First-principles data

Within DFT-HSE06, phi-AgIn2 in I4/mcm is found to have a lowest zone-centre optic mode frequency (negative when imaginary) of 52.24 cm⁻¹.
Within DFT-PBEsol, TiPtAg in P4/nmm, no. 129 (remark: without LO-TO splitting) is found to have an ω_max(Γ) of 266 cm⁻¹.
Within DFT-r2SCAN, Ti4Fe in I4/m, no. 87 (remark: without LO-TO splitting) is found to have an ω_max(Γ) of 283 cm⁻¹.
ordered Ga0.2Al0.8P in I-4, no. 82 was studied in GFN1-xTB (tight binding) (remark: without LO-TO splitting), where its ω_max(Γ) equals 385 cm⁻¹.